r²SCAN + harmonic transition-state theory gives an additional O atom in a-W36Si14N50 (avg. over cells, w/o tunneling) (remark: not checked against measurements; for H in metallic glasses such barriers are mostly above the measured ones; a learned potential made the glass; may be off by several orders of magnitude) a log₁₀ D (D in m²/s) at 25 °C of -72.4, a log₁₀ D (D in m²/s) at 100 °C of -59.2 and a log₁₀ D (D in m²/s) at 400 °C of -35.7.
r²SCAN + harmonic transition-state theory predicts that B_i migration in molybdenum phosphide (MoP) (space group P-6m2) (along the slowest direction, in the (001) plane) (remark: not checked against measurements; most of the impurity would be trapped at vacancies, so a measured diffusivity would be lower) has a log10 of the diffusion coefficient in m²/s at 100 °C of -28.7, a log10 of the diffusion coefficient in m²/s at 400 °C of -18.8, a log10 of the diffusion coefficient in m²/s at 800 °C of -14.3, an apparent activation energy of the diffusion coefficient at 400 °C of 1.64 eV and a log₁₀[D₀/(m² s⁻¹)] at 400 °C of -6.6.